Calculated properties

We ran transition-state theory on RPBE on a single Ir adatom at a B step (with a triangular microfacet) of fcc Co(111) (remark: the same calculation in r2SCAN+rVV10 missed its lab check on barriers; the adatom is metastable, as it's lower once it enters or rearranges the surface; the prefactor is assumed, and may be tenfold off; only a scale, as the barrier is under 3 kT) and found that its rate per path of descending the step by exchange (25 °C) is 1.2e+11 s⁻¹, its rate per path of descending the step by exchange (100 °C) is 2.1e+11 s⁻¹, its rate per path of descending the step by exchange (250 °C) is 3.9e+11 s⁻¹ and its rate per path of descending the step by exchange (400 °C) is 5.6e+11 s⁻¹.
We ran transition-state theory on PBEsol with r2SCAN+rVV10's prefactor on an isolated zinc adatom at a B step on Zn(0001) (remark: the same calculation in r2SCAN+rVV10 missed its lab check on barriers; the prefactor is assumed, and may be tenfold off; only a scale, as the barrier is under 3 kT) and found that its rate per path of descending the step by exchange (25 °C) is 1.3e+11 s⁻¹, its rate per path of descending the step by exchange (100 °C) is 1.9e+11 s⁻¹, its rate per path of descending the step by exchange (250 °C) is 2.8e+11 s⁻¹ and its rate per path of descending the step by exchange (400 °C) is 3.4e+11 s⁻¹.
When a lone Pt adatom at a step of V(110) whose edge runs along a close-packed row is calculated with transition-state theory on PBEsol (remark: the same calculation in r2SCAN+rVV10 missed its lab check on barriers; the program warned about an electronic state; the prefactor is assumed, and may be tenfold off), the rate per path of descending the step by exchange (25 °C) is 790000 s⁻¹, the rate per path of descending the step by exchange (100 °C) is 1.4e+07 s⁻¹, the rate per path of descending the step by exchange (250 °C) is 3.8e+08 s⁻¹ and the rate per path of descending the step by exchange (400 °C) is 2.3e+09 s⁻¹.
When a single Zn adatom at an A step (with a square microfacet) of Cu(111) is calculated with transition-state theory on r2SCAN+rVV10 (remark: this method missed its lab check on barriers; the prefactor is assumed, and may be tenfold off), the rate per path of descending the step by exchange (25 °C) is 470000 s⁻¹, the rate per path of descending the step by exchange (100 °C) is 9.7e+06 s⁻¹, the rate per path of descending the step by exchange (250 °C) is 3e+08 s⁻¹ and the rate per path of descending the step by exchange (400 °C) is 2e+09 s⁻¹.
We ran transition-state theory on RPBE with PBEsol's prefactor on a single Rh adatom at a B-type step on Rh(111) with 50% In in the edge row, at every other site (remark: the same calculation in r2SCAN+rVV10 missed its lab check on barriers; the adatom is metastable, as it's lower once it enters or rearranges the surface; the added element's arrangement is assumed; the prefactor is assumed, and may be tenfold off) and found that its rate per path of descending the step by exchange (25 °C) is 1e+09 s⁻¹, its rate per path of descending the step by exchange (100 °C) is 4.7e+09 s⁻¹, its rate per path of descending the step by exchange (250 °C) is 2.7e+10 s⁻¹ and its rate per path of descending the step by exchange (400 °C) is 7.2e+10 s⁻¹.
We ran transition-state theory on RPBE on a single Al adatom at a close-packed step of Ni(100) (remark: the same calculation in r2SCAN+rVV10 missed its lab check on barriers; the prefactor is assumed, and may be tenfold off) and found that its rate per path of descending the step by exchange (25 °C) is 140 s⁻¹, its rate per path of descending the step by exchange (100 °C) is 19000 s⁻¹, its rate per path of descending the step by exchange (250 °C) is 5.5e+06 s⁻¹ and its rate per path of descending the step by exchange (400 °C) is 1.3e+08 s⁻¹.
When a lone Ta adatom at a step of Nb(110) whose edge runs along a close-packed row is calculated with transition-state theory on r2SCAN+rVV10 with PBEsol's prefactor (remark: this method missed its lab check on barriers; the slab's magnetism may be an artefact; the prefactor is assumed, and may be tenfold off), the rate per path of descending the step by exchange (25 °C) is 6.7e+08 s⁻¹, the rate per path of descending the step by exchange (100 °C) is 3e+09 s⁻¹, the rate per path of descending the step by exchange (250 °C) is 1.7e+10 s⁻¹ and the rate per path of descending the step by exchange (400 °C) is 4.3e+10 s⁻¹.
We ran transition-state theory on r2SCAN+rVV10 with PBEsol's prefactor on a lone Cu adatom at a step of Pd(100) whose edge runs along a close-packed row (remark: this method missed its lab check on barriers; the slab's magnetism may be an artefact; the prefactor is assumed, and may be tenfold off) and found that its rate per path of descending the step by exchange (25 °C) is 1.0 s⁻¹, its rate per path of descending the step by exchange (100 °C) is 340 s⁻¹, its rate per path of descending the step by exchange (250 °C) is 260000 s⁻¹ and its rate per path of descending the step by exchange (400 °C) is 1e+07 s⁻¹.
When an isolated titanium adatom at a B step on Ti(0001) is calculated with transition-state theory on r2SCAN+rVV10 with PBEsol's prefactor (remark: this method missed its lab check on barriers; functionals disagree on its spin; the prefactor is assumed, and may be tenfold off), the rate per path of descending the step by exchange (25 °C) is 16000 s⁻¹, the rate per path of descending the step by exchange (100 °C) is 620000 s⁻¹, the rate per path of descending the step by exchange (250 °C) is 4.1e+07 s⁻¹ and the rate per path of descending the step by exchange (400 °C) is 4.2e+08 s⁻¹.
We ran transition-state theory on RPBE with r2SCAN+rVV10's prefactor on a single In adatom at an A step (with a square microfacet) of Re(0001) (remark: the same calculation in r2SCAN+rVV10 missed its lab check on barriers; the prefactor is assumed, and may be tenfold off) and found that its rate per path of descending the step by exchange (25 °C) is 0.039 s⁻¹, its rate per path of descending the step by exchange (100 °C) is 20 s⁻¹, its rate per path of descending the step by exchange (250 °C) is 24000 s⁻¹ and its rate per path of descending the step by exchange (400 °C) is 1.2e+06 s⁻¹.
We ran transition-state theory on PBEsol with r2SCAN+rVV10's prefactor on a lone Zn adatom on stepped Al(111) at the B step (triangular microfacet) (remark: the same calculation in r2SCAN+rVV10 missed its lab check on barriers; the prefactor is assumed, and may be tenfold off; only a scale, as the barrier is under 3 kT) and found that its rate per path of descending the step by exchange (25 °C) is 1.3e+12 s⁻¹, its rate per path of descending the step by exchange (100 °C) is 1.4e+12 s⁻¹, its rate per path of descending the step by exchange (250 °C) is 1.5e+12 s⁻¹ and its rate per path of descending the step by exchange (400 °C) is 1.6e+12 s⁻¹.
We ran transition-state theory on r2SCAN+rVV10 on a lone Hf adatom at a step of Ir(100) whose edge runs along a close-packed row (remark: this method missed its lab check on barriers; the prefactor is assumed, and may be tenfold off) and found that its rate per path of descending the step by exchange (25 °C) is 1.8e-14 s⁻¹, its rate per path of descending the step by exchange (100 °C) is 3.2e-09 s⁻¹, its rate per path of descending the step by exchange (250 °C) is 0.0029 s⁻¹ and its rate per path of descending the step by exchange (400 °C) is 6.0 s⁻¹.
When a single Zn adatom at a close-packed step of Au(100) is calculated with transition-state theory on RPBE with r2SCAN+rVV10's prefactor (remark: the same calculation in r2SCAN+rVV10 missed its lab check on barriers; the prefactor is assumed, and may be tenfold off), the rate per path of descending the step by exchange (25 °C) is 6.4e+06 s⁻¹, the rate per path of descending the step by exchange (100 °C) is 1e+08 s⁻¹, the rate per path of descending the step by exchange (250 °C) is 2.3e+09 s⁻¹ and the rate per path of descending the step by exchange (400 °C) is 1.3e+10 s⁻¹.
When a lone Mn adatom on stepped Ag(111) at the B step (triangular microfacet) is calculated with transition-state theory on r2SCAN+rVV10 (remark: this method missed its lab check on barriers; the prefactor is assumed, and may be tenfold off; only a scale, as the barrier is under 3 kT), the rate per path of descending the step by exchange (100 °C) is 1.2e+11 s⁻¹, the rate per path of descending the step by exchange (250 °C) is 2.6e+11 s⁻¹ and the rate per path of descending the step by exchange (400 °C) is 3.9e+11 s⁻¹.
When a lone Ta adatom on stepped Pt(111) at the B step (triangular microfacet) is calculated with transition-state theory on RPBE with PBEsol's prefactor (remark: the same calculation in r2SCAN+rVV10 missed its lab check on barriers; the adatom is metastable, as it's lower once it enters or rearranges the surface; the program warned about an electronic state; the prefactor is assumed, and may be tenfold off), the rate per path of descending the step by exchange (25 °C) is 1.1e+11 s⁻¹.
When an isolated zirconium adatom at a B step on Zr(0001) is calculated with transition-state theory on RPBE with PBEsol's prefactor (remark: the same calculation in r2SCAN+rVV10 missed its lab check on barriers; the program warned about an electronic state; the slab's magnetism may be an artefact; the prefactor is assumed, and may be tenfold off), the rate per path of descending the step by exchange (25 °C) is 9.4e+08 s⁻¹, the rate per path of descending the step by exchange (100 °C) is 4e+09 s⁻¹, the rate per path of descending the step by exchange (250 °C) is 2.1e+10 s⁻¹ and the rate per path of descending the step by exchange (400 °C) is 5.2e+10 s⁻¹.
We ran transition-state theory on PBEsol on a single Zr adatom at a B step (with a triangular microfacet) of Ru(0001) (remark: the same calculation in r2SCAN+rVV10 missed its lab check on barriers; the prefactor is assumed, and may be tenfold off) and found that its rate per path of descending the step by exchange (25 °C) is 0.61 s⁻¹, its rate per path of descending the step by exchange (100 °C) is 220 s⁻¹, its rate per path of descending the step by exchange (250 °C) is 170000 s⁻¹ and its rate per path of descending the step by exchange (400 °C) is 7e+06 s⁻¹.